First-principles data

Li3Cu4Al2 (P-3m1), (0001)-oriented surface by DFT (r2SCAN) → surface energy 0.72 J/m2
Y2MnFeO6 (P21/c) by DFT (r2SCAN) → shear modulus 83 GPa, Young's modulus 218 GPa
Ca6HfO8 (Fm-3m) by Boltzmann equation in r2SCAN+rVV10 → share of the lattice thermal conductivity that is tunnelling between modes at 300 K by the Boltzmann equation in r2SCAN 4.20 %, ratio of the best direction's lattice thermal conductivity to the worst's at 300 K by the Boltzmann equation in r2SCAN 1.00, lattice thermal conductivity in r2SCAN with dispersion forces at 300 K in the worst direction 8.48 W/(m K), mean width of the phonons, as a share of their frequency, at 300 K by the Boltzmann equation in r2SCAN 1.65 %, mean lattice thermal conductivity at 300 K by the Boltzmann equation in r2SCAN 8.48 W/(m K)
Hf3Ga2 (P4/mbm) by DFT (r2SCAN) → energy of formation -0.52 eV/atom
tetragonal barium peroxide by r2SCAN+rVV10 → density 5.74 g/cm³, energy above competing phases -197 meV/atom, cohesive energy 4.81 eV/atom; vs experimental value: density 5.43 g/cm³ (tetragonal)
CuSbS (Pnma) by hybrid DFT (HSE06) → calculated least direct gap 0.79 eV, density 5.26 g/cm³, energy above competing phases 13 meV/atom
SrMg3Ga (P21/m) by DFT (r2SCAN) → energy of formation -0.21 eV/atom
Zr4GaC2 (Cmcm) by DFT (r2SCAN) → phonon-limited resistivity at 300 K 38.1 μΩ cm
Mg7NiO8 (P4/mmm) by r2SCAN+U → net moment 0.00 μB/atom
MgCdZn2S4 (I-4) by G₀W₀@r2SCAN (with r2SCAN's spin-orbit coupling added) → calculated least direct gap by G0W0 with spin-orbit coupling 3.70 eV, calculated excess of the least direct gap over the band gap by G0W0 with spin-orbit coupling 0.00 eV
Cu6CrO8Cl (Fm-3m) by r2SCAN+U → density 5.46 g/cm³, energy above competing phases 23 meV/atom, states at Fermi level 0.03 per eV per atom
HgSnTeO6 (P-31c) by DFT (r2SCAN) → density 7.53 g/cm³, energy above competing phases 9 meV/atom, cohesive energy 3.71 eV/atom